crystal  symmetry  theory  remark  result
tetragonal Tl6SCl4  P4/mnc, No. 128  r2SCAN+rVV10  -  mean on-site interatomic force constant (IFC) for Tl 33 N/m; mean on-site interatomic force constant (IFC) for S 72 N/m; mean on-site interatomic force constant (IFC) for Cl 26 N/m
triclinic ZnIn3AsSe4  P1, No. 1  r2SCAN+rVV10 and r2SCAN  signs depend on the cell's orientation  piezo coefficient d11 -0.3 pC/N; piezo coefficient d12 1.6 pC/N; piezo coefficient d13 -1.9 pC/N; piezo coefficient d14 3.4 pC/N; piezo coefficient d15 1.2 pC/N; piezo coefficient d16 0.9 pC/N
cubic VW2Mo  F-43m, No. 216  PBEsol with spin–orbit coupling  -  maximum phonon energy 36 meV
SnGeS2  Pmn21  r2SCAN and r2SCAN+rVV10  -  refractive index for polarisation parallel to the a-axis 3.560; refractive index for light polarized along the b axis 3.480; nc 3.331
cubic ScRhSb  F-43m, No. 216  PBEsol with spin–orbit coupling  -  ωp 4.2 eV; rms Fermi velocity 0.39 ×10⁶ m/s; spin-summed Fermi-level DOS 0.92 per eV per atom; electron-phonon coupling strength 0.43; transport e-ph coupling strength (λtr) 0.45; phonon energy at which the cumulative transport electron-phonon coupling reaches half its total 18 meV
rhombohedral La3MgNi8  R3m, No. 160  DFT-r2SCAN  -  electron-phonon coupling strength 0.25; partial λ of the lowest three phonon branches relative to λ_tot 21 %; Tc 0.00 K; Tc (anisotropic) 0.00 K; electronic heat capacity coefficient renormalised by electron-phonon coupling 18 mJ/(K² mol of formula units); spin-summed Fermi-level DOS 0.51 per eV per atom
tetragonal tantalum dioxide  I41/a, No. 88  DFT-r2SCAN  -  static εr 25.9
tetragonal potassium manganese chloride  P4/mbm, No. 127  r2SCAN+U  -  dNN(Mn–Cl) 2.53 Å; dNN(K–Cl) 3.20 Å